Calculated properties

DFT-HSE06 predicts that hydrogen in an interstitial position in Cu2SiSe3 (No. 9) has a transition level above valence band (+1/-1) of 0.38 eV and a transition level below conduction band (+1/-1) of 1.01 eV.

DFT-r2SCAN gives the Nd3FeGaSe7(11-20) surface (No. 173) (Nd termination above Nd and Se) (remark: 4f moments left out) a moment within spheres of topmost atoms (Fe) of 3.40 μB.

DFT-r2SCAN predicts that the Li2Tm3Ge3(001) surface (No. 63) (Tm termination above Li) has a work function of 3.14 eV.

DFT-r2SCAN predicts that the YPd2Al(10-11) surface (No. 194) (half a layer of Al termination above Y) has a tensile surface stress averaged over directions of 0.8 N/m.

DFT-r2SCAN predicts that the Sr2CuMnO3S(100) surface (No. 129) (Sr2CuMnO3S termination above Sr2CuMnO3S) has a surface energy of 0.91 J/m².

DFT-HSE06 predicts that the (100) surface of Zn4TeSe3 (P-43m) (ending in half a plane of Zn over 2 Se, from the bulk band edges) has an electron affinity of 3.67 eV.

r²SCAN+rVV10 predicts that the (10-12) surface of GeAs4Se7 (P-3m1) (ending in half a plane of GeSe over AsSe) has a filled surface states above valence top of 0.13 eV and a tensile surface stress averaged over directions of -0.3 N/m.

r²SCAN+rVV10 predicts that a neutral Mn vacancy in Mg3MnTe4 (P-4m2) (Mn-rich) has a formation energy of 3.14 eV.

r²SCAN with HSE06 band edges gives a native yttrium interstitial in M-YTaO4 an emission width at 300 K (hole capture at charge +2) of 0.50 eV.

r²SCAN+rVV10 with HSE06 band edges predicts that oxygen substituting for selenium in Te2Se (No. 186) has a transition level above valence band (0/-1) of 0.79 eV and a transition level below conduction band (0/-1) of 0.01 eV.

DFT-HSE06 predicts that the GaAsO4(001) surface (No. 20) (half a layer of Ga termination above O, from the bulk band edges) has an electron affinity of 4.38 eV.

r²SCAN+rVV10 gives the neutral gallium vacancy in LaGaBi2 (No. 191) (Ga-rich limit) a formation energy of 0.79 eV.

DFT-HSE06 gives the orthorhombic AgInS2(010) surface (AgInS2 termination above AgInS2, from the bulk band edges) an electron affinity of 4.86 eV.

DFT-r2SCAN gives the (010) surface of Pt5Ga3 (Cmmm) (ending in half a plane of Pt over Ga) an outer atoms move out from slab middle (Pt) of -0.21 Å.

r²SCAN+rVV10 predicts that the Zn(N3)2(011) surface (No. 14) (N (out of 3 N) termination above N, N, 2 N (out of 3 N) and N, from the bulk band edges) has an electron affinity of 3.55 eV.

r²SCAN+rVV10 with HSE06 band edges predicts that the antimony vacancy in ordered Ga0.5Al0.5Sb (No. 115) has an emission width at 300 K (hole capture at charge -1) of 0.30 eV.

r²SCAN+rVV10 with HSE06 band edges predicts that N on O's site in Pd(IO3)2 (Pbca) (site 8c at 0.12 0.68 0.61, in equilibrium with the phases into which the crystal would decompose) (remark: further charges may be stable) has a formation energy with Fermi level in mid gap of 4.24 eV.

DFT-r2SCAN predicts that the Zr3RhPd2Al3(11-21) surface (No. 189) (2 Pd termination above 2 Zr and, on the other side, RhAl termination above Zr) has a mean surface energy of 1.74 J/m² and a mean tensile surface stress averaged over directions of 1.8 N/m.

DFT-r2SCAN gives the Sr3EuRhO6(02-21) surface (No. 167) (O (out of SrEuO2) termination above O, Sr2Rh, O, O and SrEuO2 and, on the other side, O termination above SrEuO (out of SrEuO2) and O) a mean surface energy of 1.34 J/m² and a mean tensile surface stress averaged over directions of 0.3 N/m.

r²SCAN with HSE06 band edges gives a native boron interstitial in CaB2C2 (No. 140) (remark: further charges may be stable) a transition level above valence band (+3/+1) of 0.67 eV and a transition level below conduction band (+3/+1) of 0.33 eV.

DFT-r2SCAN gives the MnFe3(10-10) surface (No. 194) (MnFe termination above 2 Fe) an outer atoms move out from slab middle (Fe) of 0.11 Å and an outer atoms move out from slab middle (Mn) of 0.20 Å.

r²SCAN+rVV10 gives the ordered Cd0.5Zn0.5Se(001) surface (No. 115) (half a layer of Zn termination above Se, from the bulk band edges) an ionization energy of 5.69 eV.

DFT-r2SCAN predicts that the Gd2IrO6(001) surface (No. 19) (O termination above O, O and Ir) has a filled surface states above valence top of 0.69 eV and a tensile surface stress averaged over directions of -0.1 N/m.

DFT-HSE06 gives the scandium vacancy in Sc6TeO12 (No. 148) (remark: further charges may be stable) a transition level above valence band (0/-1) of 1.94 eV, a transition level below conduction band (0/-1) of 3.46 eV, a transition level above valence band (-1/-3) of 1.97 eV and a transition level below conduction band (-1/-3) of 3.44 eV.

DFT-r2SCAN gives the Ti8PdZn3(100) surface (No. 123) (Ti4Zn2 termination above Ti4PdZn) a work function of 3.41 eV.

DFT-HSE06 gives the complex formed by magnesium substituting for zinc and lithium substituting for zinc in InGaZnO4 (No. 10) (ordered alloy structure) a net spin moment (charge +1) of 2 μB, a net spin moment (charge 0) of 1 μB and a net spin moment (charge -1) of 0 μB.

DFT-r2SCAN predicts that the Ba3CaRuO6(10-11) surface (No. 167) (Ba termination above O, from the bulk band edges) has an ionization energy of 2.34 eV.

DFT-r2SCAN predicts that the BaFeN2(110) surface (No. 64) (BaN termination above N) has a filled surface states above valence top of 0.11 eV and a tensile surface stress averaged over directions of 0.1 N/m.

DFT-HSE06 predicts that the complex formed by the oxygen vacancy and yttrium substituting for aluminum in alpha-Al2O3 (No. 167) has a transition level above valence band (-1/-2) of 7.84 eV and a transition level below conduction band (-1/-2) of 0.26 eV.

DFT-HSE06 gives the huntite-type YGa3(BO3)4(10-11) surface (No. 155) (2 O termination above Ga, from the bulk band edges) an electron affinity of 2.11 eV.

r²SCAN+rVV10 predicts that a dilute Al solute in SrMnBi2 (I4/mmm) (remark: it replaces Mn) has a heat of solution at saturation of 0.95 eV and a change of volume of 2.6 Å³ per solute atom.

DFT-r2SCAN predicts that the (311) surface of Sc2TiRh5B2 (P4/mbm) (ending in ScRhB over Sc) has a work function of 4.05 eV.